Relaxed structures from a DFT study of these cases:
- a 2-atom Nb cluster on bare RuO2(110)
- a single Nb adatom on bare RuO2(110)
- a 3-atom Nb cluster on bare RuO2(110)

They can include metastable forms and reference structures, such as a clean host or a free molecule. Learned potentials proposed many of the starting structures, and made any amorphous part.

A slab (Nb3O72Ru36, net moment 1.4 μB), relaxed in PBEsol with the first 36 atoms held:
111
Lattice="11.253 0 0 -4.1649 10.4539 0 0 0 27.3" pbc="T T F"
O 0 0 2
O 8.684 1.742 2
O 6.114 3.484 2
O 3.544 5.227 2
O 0.975 6.969 2
O -1.595 8.711 2
O 2.367 0.725 3.229
Ru 4.342 0.871 3.229
Ru 9.968 0.871 3.229
O 6.316 1.017 3.229
O -0.202 2.467 3.229
Ru 1.772 2.613 3.229
Ru 7.399 2.613 3.229
O 3.747 2.759 3.229
O 8.481 4.21 3.229
Ru -0.797 4.356 3.229
Ru 4.829 4.356 3.229
O 1.177 4.502 3.229
O 5.912 5.952 3.229
Ru 2.259 6.098 3.229
Ru 7.886 6.098 3.229
O -1.393 6.244 3.229
O 3.342 7.694 3.229
Ru -0.31 7.84 3.229
Ru 5.316 7.84 3.229
O 7.291 7.986 3.229
O 0.772 9.437 3.229
Ru -2.88 9.582 3.229
Ru 2.747 9.582 3.229
O 4.721 9.728 3.229
O 0 0 4.457
O 8.684 1.742 4.457
O 6.114 3.484 4.457
O 3.544 5.227 4.457
O 0.975 6.969 4.457
O -1.595 8.711 4.457
O 4.314 0.846 5.112
O 1.784 2.581 5.129
O -0.807 4.336 5.116
O 7.873 6.082 5.126
O 5.305 7.812 5.132
O 2.738 9.546 5.099
O 6.748 1.531 6.279
Ru 3.059 1.714 6.349
Ru 8.755 1.713 6.33
Ru 6.221 3.442 6.3
Ru 0.478 3.457 6.338
O 8.149 3.583 6.327
O 1.501 5.091 6.31
Ru 9.172 5.215 6.333
Ru 3.424 5.299 6.341
Ru 4.039 8.725 6.342
Ru 1.397 10.332 6.256
O 1.98 0.124 6.408
O -0.57 1.853 6.412
O -1.022 6.818 6.382
Ru 0.931 6.961 6.416
Ru 6.608 6.971 6.364
O 2.886 7.168 6.359
O 7.675 8.558 6.375
Ru -1.627 8.694 6.389
O 0.323 8.807 6.395
O 5.145 10.294 6.383
Ru -4.149 10.43 6.435
O 4.139 3.354 6.478
O 5.505 5.353 6.535
O 1.757 2.6 7.566
O -0.8 4.343 7.555
O 7.873 6.041 7.58
O 5.285 7.804 7.57
O 4.577 0.966 7.669
O 2.738 9.641 7.681
Ru 4.824 4.271 8.178
Ru 6.61 1.155 8.335
O 3.207 5.344 8.301
O -1.646 8.699 8.303
O 8.597 1.651 8.426
O 6.501 3.159 8.448
O 0.936 6.962 8.386
O 7.077 10.354 8.404
Ru 1.661 2.554 9.432
Ru 5.242 7.683 9.44
O 3.818 2.933 9.474
Ru -0.991 4.357 9.496
Ru 7.978 5.887 9.507
O -1.418 6.245 9.513
Ru 4.302 0.82 9.587
O -0.3 2.39 9.625
O 1.018 4.373 9.608
O 5.71 5.556 9.581
O 7.189 7.728 9.618
Ru -0.411 7.867 9.639
O 4.676 9.555 9.649
Ru 9.97 0.687 9.678
Ru 2.08 6.038 9.693
Ru -2.868 9.409 9.69
O 0.7 9.438 9.673
Ru 2.677 9.467 9.682
O 2.335 0.714 9.769
Nb 7.971 3.058 9.808
O 3.348 7.526 9.798
Nb 4.77 4.173 10.651
O 0.841 6.936 10.738
O 7.075 10.256 10.727
O 8.739 4.559 10.82
O -1.655 8.622 10.92
O 8.459 1.54 11.002
Nb 6.557 0.949 11.146
O 3.337 5.089 11.221
O 6.321 3.11 11.273
O 2.527 9.672 11.7

A slab (Nb3O72Ru36, net moment 3.7 μB), relaxed in PBEsol with the first 36 atoms held:
111
Lattice="11.253 0 0 -4.1649 10.4539 0 0 0 27.3" pbc="T T F"
O 0 0 2
O 8.684 1.742 2
O 6.114 3.484 2
O 3.544 5.227 2
O 0.975 6.969 2
O -1.595 8.711 2
O 2.367 0.725 3.229
Ru 4.342 0.871 3.229
Ru 9.968 0.871 3.229
O 6.316 1.017 3.229
O -0.202 2.467 3.229
Ru 1.772 2.613 3.229
Ru 7.399 2.613 3.229
O 3.747 2.759 3.229
O 8.481 4.21 3.229
Ru -0.797 4.356 3.229
Ru 4.829 4.356 3.229
O 1.177 4.502 3.229
O 5.912 5.952 3.229
Ru 2.259 6.098 3.229
Ru 7.886 6.098 3.229
O -1.393 6.244 3.229
O 3.342 7.694 3.229
Ru -0.31 7.84 3.229
Ru 5.316 7.84 3.229
O 7.291 7.986 3.229
O 0.772 9.437 3.229
Ru -2.88 9.582 3.229
Ru 2.747 9.582 3.229
O 4.721 9.728 3.229
O 0 0 4.457
O 8.684 1.742 4.457
O 6.114 3.484 4.457
O 3.544 5.227 4.457
O 0.975 6.969 4.457
O -1.595 8.711 4.457
O 4.34 0.873 5.118
O 1.773 2.607 5.12
O -0.789 4.34 5.109
O 7.862 6.087 5.115
O 5.305 7.83 5.125
O 2.737 9.58 5.114
Ru 3.053 1.737 6.343
Ru 0.491 3.495 6.344
Ru 6.119 3.469 6.338
Ru 9.166 5.207 6.299
O -0.998 6.816 6.315
Ru 6.604 6.973 6.344
Ru -1.579 8.7 6.335
Ru 4.013 8.694 6.339
Ru 1.458 10.45 6.326
Ru 11.245 0.002 6.381
O 1.96 0.143 6.366
O 6.729 1.583 6.38
Ru 8.7 1.72 6.414
O -0.595 1.885 6.375
O 4.145 3.343 6.38
O 8.096 3.601 6.372
O 1.577 5.088 6.377
Ru 3.542 5.229 6.411
O 5.522 5.361 6.382
Ru 0.957 6.956 6.39
O 2.914 7.101 6.415
O 7.691 8.578 6.361
O 0.391 8.835 6.359
O 5.115 10.3 6.372
O -0.759 4.436 7.542
O 7.977 6.149 7.536
O 4.33 0.862 7.562
O 1.774 2.621 7.573
O 5.255 7.836 7.565
O 2.726 9.567 7.554
O 6.155 3.456 8.235
O -1.563 8.802 8.215
O 11.187 0.035 8.344
O 8.789 1.695 8.393
O 3.546 5.222 8.353
O 0.75 6.78 8.457
Ru -0.602 5.463 9.184
O 7.258 8.013 9.279
Ru 4.393 0.804 9.442
Ru 8.202 6.197 9.446
Ru -2.785 9.648 9.38
Ru 2.615 9.623 9.437
Ru 1.735 2.618 9.478
Ru 7.405 2.708 9.491
Ru 4.937 4.217 9.458
Ru 5.223 7.878 9.466
O 2.425 0.756 9.608
O 3.778 2.682 9.609
O 1.188 4.473 9.598
O 5.965 5.96 9.557
Ru 2.283 6.07 9.585
O 3.254 7.731 9.587
O 4.584 9.734 9.602
Ru 9.992 0.828 9.66
O 6.322 1.094 9.743
O 8.916 4.368 9.732
O -0.009 2.16 9.845
Ru -0.784 7.859 9.754
O 0.661 9.346 9.855
O 3.765 5.3 10.95
O 7.088 9.97 10.912
O 8.701 2.08 11.093
Nb 7.747 8.117 11.197
Nb 7.943 3.799 11.44
Nb 5.556 5.611 11.493
O 7.877 5.95 11.466
O -1.624 8.294 11.504
O 5.741 7.548 11.615
O 6.383 4.261 12.58

A slab (Nb3O72Ru36, net moment 3.9 μB), relaxed in PBEsol with the first 36 atoms held:
111
Lattice="11.253 0 0 -4.1649 10.4539 0 0 0 27.3" pbc="T T F"
O 0 0 2
O 8.684 1.742 2
O 6.114 3.484 2
O 3.544 5.227 2
O 0.975 6.969 2
O -1.595 8.711 2
O 2.367 0.725 3.229
Ru 4.342 0.871 3.229
Ru 9.968 0.871 3.229
O 6.316 1.017 3.229
O -0.202 2.467 3.229
Ru 1.772 2.613 3.229
Ru 7.399 2.613 3.229
O 3.747 2.759 3.229
O 8.481 4.21 3.229
Ru -0.797 4.356 3.229
Ru 4.829 4.356 3.229
O 1.177 4.502 3.229
O 5.912 5.952 3.229
Ru 2.259 6.098 3.229
Ru 7.886 6.098 3.229
O -1.393 6.244 3.229
O 3.342 7.694 3.229
Ru -0.31 7.84 3.229
Ru 5.316 7.84 3.229
O 7.291 7.986 3.229
O 0.772 9.437 3.229
Ru -2.88 9.582 3.229
Ru 2.747 9.582 3.229
O 4.721 9.728 3.229
O 0 0 4.457
O 8.684 1.742 4.457
O 6.114 3.484 4.457
O 3.544 5.227 4.457
O 0.975 6.969 4.457
O -1.595 8.711 4.457
O 4.339 0.887 5.123
O 1.765 2.614 5.127
O -0.79 4.351 5.126
O 7.874 6.089 5.11
O 5.319 7.832 5.122
O 2.744 9.585 5.112
O 1.563 5.084 6.342
Ru -2.083 5.233 6.327
Ru 0.972 6.971 6.341
Ru 6.616 6.958 6.343
Ru 4.03 8.708 6.329
Ru 1.453 10.45 6.326
Ru 11.244 0.002 6.392
O 1.966 0.136 6.379
O 6.717 1.593 6.365
Ru 3.041 1.747 6.358
Ru 8.679 1.737 6.379
O -0.609 1.882 6.383
O 4.139 3.351 6.389
Ru 0.48 3.489 6.357
Ru 6.12 3.473 6.361
O 8.088 3.619 6.362
Ru 3.527 5.233 6.377
O 5.511 5.361 6.388
O -1.002 6.835 6.351
O 2.938 7.114 6.35
O 7.688 8.572 6.371
Ru -1.598 8.714 6.395
O 0.366 8.849 6.356
O 5.114 10.309 6.371
O 4.328 0.852 7.556
O 1.746 2.591 7.601
O -0.825 4.373 7.555
O 7.922 6.096 7.57
O 5.315 7.844 7.552
O 2.739 9.569 7.554
O 0.955 6.928 8.242
O 0.011 0.003 8.303
O 8.721 1.691 8.313
O 6.191 3.395 8.33
O 3.465 5.279 8.333
O -1.629 8.691 8.321
Ru 4.915 4.44 9.201
Ru 4.334 0.703 9.431
Ru 5.328 7.858 9.441
Ru 2.688 9.54 9.425
Ru 7.441 2.518 9.512
Ru 1.657 2.584 9.521
O 3.804 2.701 9.457
O 1.028 4.561 9.5
Ru -1 4.673 9.541
O 5.918 5.985 9.517
Ru 7.976 6.09 9.507
Ru -0.38 7.56 9.453
O 7.289 7.944 9.508
O 2.367 0.713 9.612
Ru 9.98 0.879 9.57
Ru 2.123 6.243 9.58
O 0.74 9.285 9.623
Ru -2.892 9.546 9.583
O 4.672 9.713 9.595
O 6.32 0.972 9.656
O -0.308 2.52 9.7
O 8.429 4.17 9.664
O 3.349 7.722 9.653
O 7.056 10.427 10.643
O -1.603 8.529 10.887
Nb 3.522 3.457 11.27
O 2.865 5.367 11.441
Nb 0.904 4.935 11.486
O 7.988 6.109 11.543
Nb -1.565 6.72 11.532
O 1.543 3.1 11.672
O 4.526 2.667 12.425
O -0.182 5.907 12.679

A slab (Nb3O72Ru36, net moment 2.7 μB), relaxed in r2SCAN+rVV10 with the first 36 atoms held:
111
Lattice="11.253 0 0 -4.1649 10.4539 0 0 0 27.3" pbc="T T F"
O 0 0 2
O 8.684 1.742 2
O 6.114 3.484 2
O 3.544 5.227 2
O 0.975 6.969 2
O -1.595 8.711 2
O 2.367 0.725 3.229
Ru 4.342 0.871 3.229
Ru 9.968 0.871 3.229
O 6.316 1.017 3.229
O -0.202 2.467 3.229
Ru 1.772 2.613 3.229
Ru 7.399 2.613 3.229
O 3.747 2.759 3.229
O 8.481 4.21 3.229
Ru -0.797 4.356 3.229
Ru 4.829 4.356 3.229
O 1.177 4.502 3.229
O 5.912 5.952 3.229
Ru 2.259 6.098 3.229
Ru 7.886 6.098 3.229
O -1.393 6.244 3.229
O 3.342 7.694 3.229
Ru -0.31 7.84 3.229
Ru 5.316 7.84 3.229
O 7.291 7.986 3.229
O 0.772 9.437 3.229
Ru -2.88 9.582 3.229
Ru 2.747 9.582 3.229
O 4.721 9.728 3.229
O 0 0 4.457
O 8.684 1.742 4.457
O 6.114 3.484 4.457
O 3.544 5.227 4.457
O 0.975 6.969 4.457
O -1.595 8.711 4.457
O 4.34 0.875 5.112
O 1.775 2.609 5.11
O -0.79 4.34 5.1
O 7.866 6.086 5.108
O 5.303 7.828 5.117
O 2.737 9.583 5.108
Ru 0.491 3.493 6.345
Ru 9.16 5.202 6.309
O -1.006 6.806 6.331
Ru 1.457 10.45 6.338
Ru 11.246 0.005 6.399
O 1.965 0.149 6.38
O 6.723 1.577 6.395
Ru 3.05 1.74 6.356
Ru 8.7 1.722 6.438
O -0.589 1.894 6.376
O 4.141 3.334 6.391
Ru 6.117 3.472 6.353
O 8.094 3.609 6.38
O 1.563 5.083 6.395
Ru 3.541 5.227 6.436
O 5.526 5.368 6.397
Ru 0.95 6.958 6.405
Ru 6.605 6.973 6.354
O 2.918 7.115 6.434
O 7.683 8.573 6.377
Ru -1.584 8.699 6.351
Ru 4.015 8.696 6.352
O 0.393 8.843 6.371
O 5.109 10.289 6.377
O 4.334 0.86 7.602
O 1.778 2.635 7.611
O -0.785 4.375 7.561
O 7.978 6.15 7.558
O 5.262 7.842 7.598
O 2.725 9.575 7.594
O -1.55 8.813 8.238
O 6.16 3.464 8.26
O 11.191 0.057 8.368
O 8.784 1.697 8.411
O 3.55 5.213 8.371
O 0.73 6.794 8.493
Ru -0.63 5.396 9.195
O 7.286 8.021 9.321
Ru -2.768 9.655 9.409
Ru 4.372 0.83 9.467
Ru 1.728 2.638 9.49
Ru 7.407 2.706 9.541
Ru 4.957 4.22 9.491
Ru 8.227 6.207 9.463
Ru 5.252 7.884 9.477
Ru 2.641 9.616 9.461
O 5.985 5.957 9.608
Ru 2.293 6.08 9.622
O 3.262 7.737 9.621
O 4.618 9.749 9.643
O 2.413 0.769 9.657
Ru 10.005 0.848 9.69
O 3.781 2.71 9.662
O 1.174 4.51 9.676
O 6.308 1.076 9.772
O 8.892 4.344 9.751
Ru -0.745 7.848 9.77
O -0.055 2.248 9.89
O 0.678 9.383 9.892
O 3.804 5.306 10.998
O 7.137 9.982 10.962
O 8.697 2.05 11.181
Nb 7.796 8.133 11.248
Nb 7.959 3.764 11.483
O 7.879 5.943 11.479
Nb 5.585 5.625 11.552
O -1.614 8.275 11.58
O 5.765 7.551 11.668
O 6.399 4.269 12.631

A slab (Nb3O72Ru36, net moment 5.1 μB), relaxed in RPBE with the first 36 atoms held:
111
Lattice="11.253 0 0 -4.1649 10.4539 0 0 0 27.3" pbc="T T F"
O 0 0 2
O 8.684 1.742 2
O 6.114 3.484 2
O 3.544 5.227 2
O 0.975 6.969 2
O -1.595 8.711 2
O 2.367 0.725 3.229
Ru 4.342 0.871 3.229
Ru 9.968 0.871 3.229
O 6.316 1.017 3.229
O -0.202 2.467 3.229
Ru 1.772 2.613 3.229
Ru 7.399 2.613 3.229
O 3.747 2.759 3.229
O 8.481 4.21 3.229
Ru -0.797 4.356 3.229
Ru 4.829 4.356 3.229
O 1.177 4.502 3.229
O 5.912 5.952 3.229
Ru 2.259 6.098 3.229
Ru 7.886 6.098 3.229
O -1.393 6.244 3.229
O 3.342 7.694 3.229
Ru -0.31 7.84 3.229
Ru 5.316 7.84 3.229
O 7.291 7.986 3.229
O 0.772 9.437 3.229
Ru -2.88 9.582 3.229
Ru 2.747 9.582 3.229
O 4.721 9.728 3.229
O 0 0 4.457
O 8.684 1.742 4.457
O 6.114 3.484 4.457
O 3.544 5.227 4.457
O 0.975 6.969 4.457
O -1.595 8.711 4.457
O -0.788 4.341 5.146
O 4.34 0.875 5.156
O 1.776 2.604 5.162
O 7.859 6.091 5.157
O 5.303 7.829 5.173
O 2.74 9.576 5.154
Ru 11.241 0.003 6.431
O 1.96 0.145 6.433
O 6.727 1.582 6.447
Ru 3.054 1.737 6.433
O -0.593 1.889 6.434
Ru 0.49 3.493 6.427
Ru 6.124 3.473 6.402
O 8.101 3.607 6.431
O 1.576 5.08 6.437
Ru 9.164 5.211 6.378
O -1.003 6.812 6.367
Ru 0.955 6.952 6.438
Ru 6.604 6.97 6.437
O 7.683 8.574 6.427
Ru -1.584 8.7 6.393
Ru 4.011 8.693 6.432
O 0.39 8.838 6.421
O 5.109 10.299 6.441
Ru 1.458 10.45 6.402
Ru 8.7 1.724 6.475
O 4.147 3.338 6.458
Ru 3.542 5.224 6.483
O 5.523 5.365 6.457
O 2.914 7.101 6.487
O 4.343 0.854 7.684
O 1.772 2.615 7.712
O -0.776 4.426 7.658
O 7.978 6.132 7.681
O 5.248 7.834 7.706
O 2.712 9.579 7.681
O -1.576 8.77 8.32
O 11.185 0.041 8.445
O 6.19 3.481 8.363
O 8.793 1.73 8.503
O 3.541 5.209 8.476
O 0.751 6.765 8.567
Ru -0.601 5.444 9.35
O 7.227 8.002 9.527
Ru -2.795 9.625 9.515
Ru 4.447 0.75 9.605
Ru 4.957 4.201 9.624
Ru 8.22 6.179 9.636
Ru 5.185 7.89 9.632
Ru 2.557 9.651 9.611
Ru 1.755 2.591 9.657
Ru 7.429 2.748 9.691
Ru 2.259 6.056 9.738
O 2.444 0.713 9.776
Ru 9.99 0.837 9.778
O 3.819 2.652 9.792
O 1.197 4.44 9.813
O 5.922 5.965 9.805
O 3.199 7.741 9.753
O 4.554 9.765 9.77
Ru -0.832 7.821 9.938
O 6.348 1.145 9.975
O -0.015 2.161 10.031
O 8.947 4.342 9.978
O 0.635 9.3 10.099
O 3.753 5.271 11.23
O 7.139 9.982 11.206
O 8.644 2.136 11.479
Nb 7.794 8.174 11.461
Nb 7.904 3.833 11.729
O 7.895 5.975 11.699
Nb 5.508 5.662 11.771
O -1.575 8.27 11.781
O 5.738 7.57 11.958
O 6.329 4.294 12.881
